Computed values

LDA predicts that NiAgCu₂ (I4̄m2, no. 119) (-2.4% uniaxial strain along [110]) has a mean density of states in a window of roughly ±0.2 eV centred on E_F of 0.458 states/eV per atom, a mean Fermi velocity ⟨v_F⟩ of 5.980 10⁵ m/s, an energy difference ΔE with respect to the unstrained lattice of 4.093 meV/atom and a uniaxial stress (+ tensile, − compressive) of -4.772 GPa. MS2 gives WZrS₃Se (P3m1, no. 156) (at 6 GPa) a mean density of states in a window of roughly ±0.2 eV centred on E_F of 0.262 states/eV per atom. r²SCAN predicts that VGeSi (Fdd2, no. 43) has a mean density of states in a window of roughly ±0.2 eV centred on E_F of 0.541 states/eV per atom. BLYP gives L21 AuAgZn₂ (+2.4% biaxial strain in the (001) plane) a mean density of states in a window of roughly ±0.2 eV centred on E_F of 0.272 states/eV per atom, a mean Fermi velocity ⟨v_F⟩ of 13.45 10⁵ m/s and a half-trace of the in-plane stress tensor (compression negative) of 0.217 GPa. WC gives Ti₆GaBSb (P6̄, no. 174) (+1% uniaxial strain along [0001]) a mean density of states in a window of roughly ±0.2 eV centred on E_F of 0.697 states/eV per atom. PBE predicts that WMoCo6 (P-6m2) (-0.8% biaxial strain in the (11-20) plane) has a mean density of states in a window of roughly ±0.2 eV centred on E_F of 0.707 states/eV per atom, a DOS spin polarization near E_F of -16.53 %, a largest local spin magnetic moment μ_spin of 0.379 μB, an energy difference ΔE with respect to the unstrained lattice of 2.613 meV/atom and a half-trace of the in-plane stress tensor (compression negative) of -4.263 GPa. r²SCAN gives Pb2Si3C3Sn2 (R3m) a mean density of states in a window of roughly ±0.2 eV centred on E_F of 0.287 states/eV per atom. PBE gives MgHfSi (P63/mmc) a mean density of states in a window of roughly ±0.2 eV centred on E_F of 0.657 states/eV per atom. PBE predicts that LuGa3 (Pm-3m) has a mean density of states in a window of roughly ±0.2 eV centred on E_F of 0.381 states/eV per atom and a mean Fermi velocity ⟨v_F⟩ of 8.028 10⁵ m/s. PBEsol predicts that ZrTiVN₃ (P3m1, no. 156) (+1.6% uniaxial strain along [1-100], other dimensions held) has a mean density of states in a window of roughly ±0.2 eV centred on E_F of 0.510 states/eV per atom, an energy difference ΔE with respect to the unstrained lattice of 3.739 meV/atom and a uniaxial stress (+ tensile, − compressive) of 7.539 GPa. r²SCAN predicts that PtSn (Pm3̄m, no. 221) has a mean density of states in a window of roughly ±0.2 eV centred on E_F of 0.503 states/eV per atom, a mean Fermi velocity ⟨v_F⟩ of 7.510 10⁵ m/s, a second-order elastic constant C11 of 146.2 GPa, a second-order elastic constant C12 of 135.5 GPa and a second-order elastic constant C44 of -8.20 GPa. PBE gives BaHfSe₂ (R3m, no. 160) a mean density of states in a window of roughly ±0.2 eV centred on E_F of 0.899 states/eV per atom and a mean Fermi velocity ⟨v_F⟩ of 1.982 10⁵ m/s. LDA gives Zn₂Si₂S₃Te₃ (C2/m, no. 12) (remark: doubtful) a mean density of states in a window of roughly ±0.2 eV centred on E_F of 0.278 states/eV per atom. PBEsol predicts that Hf4CN (I-4m2) (-2.25% biaxial strain in the (001) plane) has a mean density of states in a window of roughly ±0.2 eV centred on E_F of 0.366 states/eV per atom and a half-trace of the in-plane stress tensor (compression negative) of -11.02 GPa. AM05 gives CoNi₃SiGe₃ (Pm, no. 6) a mean density of states in a window of roughly ±0.2 eV centred on E_F of 0.298 states/eV per atom. LDA predicts that CuVSSe (Pmm2, no. 25) has a mean density of states in a window of roughly ±0.2 eV centred on E_F of 0.444 states/eV per atom, a mean Fermi velocity ⟨v_F⟩ of 2.539 10⁵ m/s, a DOS spin polarization near E_F of 98.91 % and a largest local spin magnetic moment μ_spin of 2.201 μB.